According to r2SCAN meta-GGA, HLa6Ni8 (C2, monoclinic) (treated as non-magnetic) has a density ρ of 7.09 g/cm3, a cohesive energy of the solid of 4.49 eV/atom and a DOS at EF of 0.859 per eV per atom.
At the PBEsol level, Si: silicon with 2 Cu and 1 H added, and 1 Si removed, in charge state +1, structure 1900c3 shows a net change in energy since the start of -1.48 eV.
At the r2SCAN meta-GGA level, GaSb: GaSb with 2 Si added, and 1 Ga and 2 Sb removed, in charge state −2, structure ac01a5 shows a net change in energy since the start of -1.08 eV.
At the r²SCAN+U level, KMnO5Y2 (Immm, orthorhombic) shows a total magnetic moment per atom of 0.00 Bohr magnetons per atom.